1. In6WO12 [R-3]: r2SCAN+rVV10 bulk modulus 178 GPa
2. Au2ZrGa [Fm-3m]: DFT (r2SCAN) calculated band gap 0.00 eV
3. BaAgTe2 [P4/nmm], (1 0 2) surface: DFT (r2SCAN) work function 3.49 eV
4. Nd2Cd7 [P-3m1]: DFT (r2SCAN) density 8.32 g/cm³, energy above competing phases 56 meV/atom, states at Fermi level 0.30 per eV per atom
5. CaAl4 [I4/mmm], (1 1 2) surface: DFT (r2SCAN) work function 3.98 eV
6. Zn8AlSi7Sb16 [I-4], (1 0 1) surface: DFT (r2SCAN) surface energy 0.64 J/m²
7. La2Pd4Al3 [Cmce], (1 0 1) surface: DFT (r2SCAN) work function 3.76 eV
8. NaLi2BO3 [Pmmn]: DFT (r2SCAN) bulk modulus 58 GPa
9. LuMoO3 [Pnma]: r2SCAN+U net magnetic moment 0.00 μB per atom
10. LaScGe3 [P6_3/mmc]: DFT (r2SCAN) calculated band gap 0.00 eV
11. Y8CrV7O32 [I-4]: B3LYP (remark: the magnetic order is undecided) net magnetic moment 0.02 μB per atom
12. Pr24Mg7Ti [P4/mmm]: DFT (r2SCAN) volume 32.4 Å³ per atom
13. Sm2GaGe [P2_1/m]: DFT (r2SCAN) formation energy -0.90 eV per atom
14. Fe3Al8 [C2/c]: DFT (r2SCAN) root-mean-square Fermi velocity 2.15 10⁵ m/s, plasma frequency along a 1.22 eV, plasma frequency along b 1.47 eV, plasma frequency along c 1.66 eV
15. half-Heusler LiMgBi [F-43m]: r2SCAN+rVV10 density 5.19 g/cm³, energy above competing phases -79 meV/atom, cohesive energy 2.52 eV/atom
16. BaSrPb2O6 [Pmc2_1]: r2SCAN+rVV10 bulk modulus 125 GPa